* amorphous Ga-Zn oxide (Ga:Zn = 1:5), Zn atom (bonded to 4 O; 3.47 Å from the defect) at an O vacancy holding one H (charge +1; as H on metal; the missing O was bonded to 1 Ga and 2 Zn; nearest metals Ga at 1.7 Å, Zn at 1.9 Å, Zn at 2.1 Å, Ga at 3.2 Å and Zn at 3.2 Å): LAK on r²SCAN geometries (remark: such values missed their lab check; a learned potential made the glass) ⁶⁷Zn quadrupolar coupling constant C_Q -16.7 MHz
* amorphous indium-zinc oxide (5:1 In:Zn), O atom (neighbours In at 2.08 Å (which has 5 O), In at 2.11 Å (5 O), In at 2.27 Å (6 O), In at 2.27 Å (5 O)), sample 2, generated by quenching, no defect introduced, smeared by 1 eV, energy axis anchored to the peak position measured for ZnO: r²SCAN with half a core hole (remark: not checked against measurements; a learned potential made the glass) absolute height of the 1st of 3 peaks in the oxygen K-edge absorption spectrum 1.30 Mb, cross section at the 2nd of 3 maxima in the O K-edge NEXAFS 1.00 Mb, photoabsorption cross-section σ at the 3rd of 3 O K-edge peaks 0.86 Mb
* amorphous multicomponent oxide with In, Ga and Zn cations in a mole ratio of 2:1:3, Zn atom (bonded to 4 O at 1.95 to 2.21 Å), undefected host, quenched structure no. 6: DFT-r2SCAN (remark: such values missed their lab check; a learned potential made the glass) ⁶⁷Zn quadrupolar coupling constant C_Q 29.1 MHz, EFG asymmetry parameter η 0.59
* clean Si(100)-p(2×2) with buckled dimers, Pt atom (bonded to 5 C, and to Si of the surface) of intact adsorbed Pt(MeCp)Me3, coverage 0.85 × 10¹⁴ cm⁻²: r²SCAN ΔSCF on r²SCAN+rVV10 geometries (remark: its lab check passed, but had no case like this; partly dissociated, with a bond stretched by over 18%; its calibration, in a metal, may not carry over; at best metastable, as a reacted form is lower; less sure for a transition metal in a compound) Pt 4f7/2 BE (vs. E_vac of the adsorbate-free surface, one-point calibration to experiment) 78.07 eV
* free-standing ZrO2 slab (parent phase: polar orthorhombic Pca21, orientation: (100), cation layers: 6), bulk P along [001], NH3 surface density of 1 per 26 Å² on each of the two faces: HSE06 on r²SCAN+rVV10 geometries (remark: not checked against measurements; the bare film is only metastable) mean NH3 uptake energy per molecule, relative to the adsorbate-free film (negative if downhill) -0.899 eV
* zinc-blende GaAs [F-43m], H-S pair (H_i–S_As), charge 0, C3v symmetry, local vibrational mode: the highest of 4, mainly a stretch of Ga-H: RPBE at r²SCAN's lattice ω_harm (64-site cell, 1 k-point) 1617 cm^-1
* bilayer of GaSe-type GaInS2 (S-In-Ga-S from the bottom) on SnSe2 midway between AbC AccA and AbC BaaB stacking, stacking notation starts at the bottom, capitals mark anions, common in-plane lattice imposed on the layers: rev-vdW-DF2 (remark: not checked against measurements) electrostatic potential offset between vacuum plateaus (top minus bottom) 257.3 mV
* rhombohedral MoS2, Ir at the Mo position, μi = μi(pure element) for every species: rev-vdW-DF2 with HSE06 band edges (remark: not checked against measurements) defect formation enthalpy with the Fermi energy at midgap 4.29 eV, energetically most favorable charge state, Fermi level halfway between VBM and CBM 0.00 e
* (2×2) reconstruction of clean InAs(111)B, reaction Sb(CH3)3(g) → Sb(CH3)2* + CH3* (dissociative adsorption) at two atoms of one trimer (bare As and bare As), 1.92 nm² supercell: r²SCAN+rVV10 (remark: this method missed its lab check on barriers; other bonds change too) ΔE‡_rev 1.75 eV
* water attack on the SiN_x model cluster Si(NH2)2(OH)-NHSiH3 in the aqueous phase with rupture of the Si–N bond, associative pathway in pure water, 6 extra explicit H2O: PBE0-D3(BJ)/SMD//B3LYP-D4 (remark: this method missed its lab check) free-energy difference at 25 °C (fifth intermediate, an adduct, minus separated reactants) 6.5 kJ mol⁻¹, relative Gibbs energy of the post-reaction complex (25 °C, separated reactants as zero) -46.4 kJ mol⁻¹
* bare rutile-phase TiO2 (110) substrate, N atom (in H3N2; bonded to 2 H and N, and to Ti of the surface) of the adsorbed product of the step N2H4 → NHNH2* + H* (N2H4 dissociates at a bond to H), coverage 0.87 × 10¹⁴ cm⁻²: r²SCAN+rVV10 (remark: the product may have lower forms) r(N-H) 1.02 Å, nitrogen–nitrogen bond length 1.45 Å, N–Ti(surf) bond length 2.29 Å, height relative to the topmost heavy atom of the surface before adsorption 0.8 Å
* Al-terminated Al3Ti(110) slab with Zr substituted at one Al site 5.4 Å below the surface: RPBE on rescaled rev-vdW-DF2 geometries (remark: the same calculation in rev-vdW-DF2 missed its lab check on pure metals) energy to replace one aluminum atom with zirconium using the elemental solids as reservoirs 1.17 eV